BaPt2Zn3 (P6/mmm) was studied in PET-MAD-S 1.6 (machine-learned potential), where its elastic modulus C44 equals 57.84 GPa, its ν (Hill average) equals 0.304, its longitudinal acoustic velocity (polycrystalline average) equals 3.769 km/s, its polycrystalline shear wave velocity equals 2.000 km/s and its Debye temperature ΘD from the average sound velocity equals 246.7 K.

Pb3Si5 (I-42m) was studied in HSE06, where its elastic modulus C44 equals 50.67 GPa, its ν (Hill average) equals 0.223, its longitudinal acoustic velocity (polycrystalline average) equals 4.376 km/s, its polycrystalline shear wave velocity equals 2.614 km/s and its Debye temperature ΘD from the average sound velocity equals 288.2 K.

Co2GaGe2 (P-3m1, #164) was studied in PET-OMat-S (machine-learned potential), where its elastic modulus C44 equals 49.79 GPa, its ν (Hill average) equals 0.324, its longitudinal acoustic velocity (polycrystalline average) equals 5.091 km/s, its polycrystalline shear wave velocity equals 2.599 km/s and its Debye temperature ΘD from the average sound velocity equals 360.6 K.

Within PET-OMat-S (machine-learned potential), WAg2Cu (P4/mmm) is found to have an elastic modulus C44 of 62.24 GPa, a ν (Hill average) of 0.375, a longitudinal acoustic velocity (polycrystalline average) of 3.979 km/s, a polycrystalline shear wave velocity of 1.780 km/s and a Debye temperature ΘD from the average sound velocity of 239.2 K.